Task: estimate the transition-state theory on r2SCAN+rVV10 result for the reaction N-H* + SiH3(NiPr2) → N-SiH3* + HNiPr2 (first ligand exchange) on aminated monoclinic HfO2(001), with 3.8 bridging NH2 and 3.8 bridging OH per nm² (calculated in a cell of 1.06 square nanometers) (remark: this method missed its lab check on barriers; the products lie above the transition state).
Answer: base-10 log of the elementary-step rate constant, in s⁻¹, from the adsorbed initial state at 100 °C -0.3, base-10 log of the elementary-step rate constant, in s⁻¹, from the adsorbed initial state at 200 °C 2.3, base-10 log of the elementary-step rate constant, in s⁻¹, from the adsorbed initial state at 300 °C 3.9 and base-10 log of the elementary-step rate constant, in s⁻¹, from the adsorbed initial state at 400 °C 5.1

Task: estimate the transition-state theory on r2SCAN+rVV10 result for the reaction O-Mn(EtCp)* + H2O + H2O → O-Mn(OH)* + EtCpH + H2O (co-reactant's ligand exchange; following O-H* + Mn(EtCp)2 → O-Mn(EtCp)* + EtCpH; the grafted Mn is bonded to one O and one OH of the surface) on α-cristobalite SiO2(101) with 4.9 single silanols per nm² (1.63 nm² cell) (remark: this method missed its lab check on barriers; the products lie above the transition state).
Answer: log10[k(100 °C)/s⁻¹], starting from the adsorbed state 0.1, log10[k(200 °C)/s⁻¹], starting from the adsorbed state 2.6, log10[k(300 °C)/s⁻¹], starting from the adsorbed state 4.3 and log10[k(400 °C)/s⁻¹], starting from the adsorbed state 5.4

Task: estimate the transition-state theory on RPBE//r2SCAN+rVV10 result for the etch step (*N)2(*NH)SiF + HF(g) + NH3(g) → (*N)(*NH)SiF2 + *NH + NH3(g) (HF breaking the Si-N back bond (to *N), with NH3 as the proton's relay) on F/NH-terminated β-Si3N4(0001) (6.0 F/nm², 6.0 NH/nm²) (computational cell spanning 1.50 nm² in the surface plane) (remark: r2SCAN+rVV10 missed its lab check on barriers).
Answer: log base 10 of the per-second reaction rate constant of the adsorbed species at 25 °C -11.6, log base 10 of the per-second reaction rate constant of the adsorbed species at 250 °C -1.5 and log base 10 of the per-second reaction rate constant of the adsorbed species at 600 °C 3.8

Task: estimate the transition-state theory on rev-vdW-DF2//r2SCAN+rVV10 result for the ligand transfer Cl* + Zn(C2H5)2 → C2H5* + ZnCl(C2H5), which hands C2H5 to a top Pd atom (originally bonded to 4 Cl) on (110) facet of α-PdCl2 (simulation cell with a 1.55 nm² cross-section parallel to the surface) (remark: r2SCAN+rVV10 missed its lab check on barriers).
Answer: log10 of the kinetic constant in s⁻¹ for the adsorbed molecule passing over the barrier at 150 °C 5.2, log10 of the kinetic constant in s⁻¹ for the adsorbed molecule passing over the barrier at 250 °C 6.6 and log10 of the kinetic constant in s⁻¹ for the adsorbed molecule passing over the barrier at 350 °C 7.6

Task: estimate the transition-state theory on rev-vdW-DF2//r2SCAN+rVV10 result for the reaction O-AlMe2* + N2O → O-AlMe(OMe)* + N2 (oxidant's insertion; following O-H* + AlMe3 → O-AlMe2* + CH4; the grafted Al is bonded to one O and one OH of the surface) on α-Al2O3(0001), hydroxylated, 15.3 bridging OH groups/nm² (cell cross-section 1.37 nm² parallel to the surface) (remark: not checked against measurements).
Answer: log10[k(300 °C)/s⁻¹], starting from the adsorbed state 0.2 and log10[k(400 °C)/s⁻¹], starting from the adsorbed state 2.0

Task: estimate the transition-state theory on r2SCAN+rVV10 result for the reaction CH3* + H* → CH4(g) (recombinative desorption) at neighbouring atoms of two dimers in one row (Ge-CH3 and Ge-H) on otherwise uncovered germanium (001) surface with 2×1 periodicity (cell cross-section 2.56 nm² parallel to the surface) (remark: this method missed its lab check on barriers).
Answer: log10(k/s⁻¹) at 300 °C -9.2, log10(k/s⁻¹) at 400 °C -5.8 and log10(k/s⁻¹) at 500 °C -3.4

Task: estimate the transition-state theory on r2SCAN+rVV10 result for the reaction Ge2H6(g) → GeH3* + GeH3* (dissociative adsorption; the two halves go to facing atoms of two dimer rows) at whichever two nearby dimer atoms give the lowest path (bare Si and bare Si) on clean Si(001)-2×1 with +1.5% in-plane biaxial strain (cell cross-section 2.44 nm² parallel to the surface) (remark: this method missed its lab check on barriers; a barrierless path may exist; a spin crossing wasn't calculated; the path was followed in a higher electronic state).
Answer: log10[k(800 °C)/s⁻¹], starting from the adsorbed state 9.8 and log10[k(1000 °C)/s⁻¹], starting from the adsorbed state 10.4

Task: estimate the transition-state theory on rev-vdW-DF2//r2SCAN+rVV10 result for the etch step (*Ge)(*Si)SiF2 + HF(g) + H2O(g) → (*Ge)SiF3 + *SiH + H2O(g) (HF breaking the Si-Si back bond, with H2O as the proton's relay; once the site has reacted with 1 HF) on Si0.5Ge0.5(100)-(2×1), with one H on each dimer atom (at the Si that starts bonded to F at 1.60, F at 1.61, Si at 2.35 and Ge at 2.39 Å, whose 2.35 Å bond breaks, 1.22 nm² cell) (remark: r2SCAN+rVV10 missed its lab check on barriers; a lower path may exist; one random arrangement of the alloy).
Answer: log base 10 of the per-second reaction rate constant of the adsorbed species at 25 °C -7.9, log base 10 of the per-second reaction rate constant of the adsorbed species at 250 °C 0.0 and log base 10 of the per-second reaction rate constant of the adsorbed species at 600 °C 4.2

Q: What does transition-state theory on r2SCAN+rVV10 give for the reaction O-La(iPrCp)2* + H2O → O-La(iPrCp)(OH)* + iPrCpH (co-reactant's ligand exchange; following O-H* + La(iPrCp)3 → O-La(iPrCp)2* + iPrCpH; the grafted La is bonded to one O and two OH of the surface) on hydroxylated hexagonal La2O3(0001), with 10.0 OH per nm² (1.20 nm² cell) (remark: this method missed its lab check on barriers; the barrier may be largely the molecule's release from another site; the products lie above the transition state)?
A: The log10[k(300 °C)/s⁻¹], starting from the adsorbed state is 6.9 and the log10[k(400 °C)/s⁻¹], starting from the adsorbed state is 7.8.

Q: What does transition-state theory on RPBE//r2SCAN+rVV10 give for the reaction AsH2* → AsH* + H* (decomposition of an adsorbed fragment; the group's H moves to a surface Sb atom that is three or more bonds from its site, and its As atom bonds to a surface Ga atom that is two bonds from its site) at two bonded surface atoms (Ga-AsH2 and Sb-H) on otherwise clean GaSb(110) (1.58 nm² cell) (remark: r2SCAN+rVV10 missed its lab check on barriers; the surface rearranged as it relaxed)?
A: The log10(k/s⁻¹) at 400 °C is 1.0, the log10(k/s⁻¹) at 550 °C is 3.0 and the log10(k/s⁻¹) at 700 °C is 4.4.